- Al3As2P (Imm2): LDA aggregate compressional wave velocity V_P 6.403 km/s, transverse wave speed c_T in a polycrystalline solid 3.580 km/s, Debye characteristic temperature from elastic data 425.6 K